Calculations on K3Zr(SO4)F5·H2O (No. 14) with r²SCAN yield an electrons per atom (filled shells, K 3p) of 6.0, a band centre from the valence band top (filled shells, K 3p) of -10.40 eV, an electrons per atom (filled shells, Zr 4d) of 1.6, a band centre from the valence band top (filled shells, Zr 4d) of -3.51 eV, an electrons per atom (filled shells, H 1s) of 0.4 and a band centre from the valence band top (filled shells, H 1s) of -6.10 eV. Calculations on Tl2Ra2Ca2Cu3O10 (Imm2) with r2SCAN+U yield a sizes of spin moments (with spin-orbit coupling, Cu) of 0.54 μB. With r²SCAN, we obtain for Nb2Pd3S8 (Pbam) a bulk modulus of 28 GPa. With r²SCAN, we obtain for La3 Rh2 Zn4 (No. 12) a permittivity at 633 nm (ε1) of -4.0 and a permittivity at 633 nm (ε2) of 14.